First-principles data

At the PET-MAD-S 1.6 (machine-learned potential) level, Nb$_{16}$AgAu [C2/m] shows an E$_f$ of 0.0 eV per atom.
At the LDA level, VCrPt$_6$ [P4/mmm] (ε$_{biax}$ = +1.5% in the (001) plane) shows a magnetization M of 0.5 Bohr magnetons per atom.
At the PBEsol level, KRbLa2O4 [P-6m2] (remark: doubtful) shows an average electron effective mass of 0.85 m_e.
At the r2SCAN level, Nb$_3$Cu [Cmmm] (same cell size and shape as V$_3$Cu) shows an average nearest-neighbor distance of 2.485 Å and an average Nb-site bond length (14 nearest neighbors) of 2.749 Å.
According to PET-OMat-S (machine-learned potential), Ca2PtRhSi2 [P21/m] (+1.5% biaxial strain in the (001) plane) has a volume of 21 Å³/atom.
According to OFR2, Nb$_2$WCo$_4$Ag [Pmmm] (under uniaxial strain of +3% in the [100] direction, other dimensions fixed) has an electronic density of states near the Fermi level (within about 0.2 eV) of 0.923 states/eV per atom.
According to HSE06, CrMoP$_2$ [P$\bar{6}$m2] (P$\bar{6}$m2 chemical order, 6% hetero-pairs) has an electronic density of states near the Fermi level (within about 0.4 eV) of 0.320 states/eV per atom.
According to r2SCAN+rVV10, Be$_2$Mg$_3$Se$_2$Te$_3$ [R3m] (ε$_{biax}$ = -2% in the (0001) plane) has a hole effective mass (harmonic mean over directions) of 0.468 m_e, a strain energy per atom of 6.294 meV atom⁻¹ and a ⟨σ$_∥$⟩ (tension positive) of -1.956 GPa.